Computed values

With HSE06 hybrid DFT, we obtain for H interstitial in amorphous In-Ti-O (In:Ti = 5:1) (independent structural model 5 with 155 atoms) (remark: a learned potential made the glass; the activation energy is too high, to judge by measurements on In-Ga-Zn oxides) a migration energy for long-range transport measured from the global-minimum site, charge state +1 of 1.29 eV.

With HSE06 (relaxed in HSE06), we obtain for H interstitial in amorphous In-W-O (In:W = 14:1) (independent structural model 4 with 156 atoms) (remark: a learned potential made the glass; the activation energy is too high, to judge by measurements on In-Ga-Zn oxides) a migration energy for long-range transport measured from the global-minimum site, charge state +1 of 1.17 eV.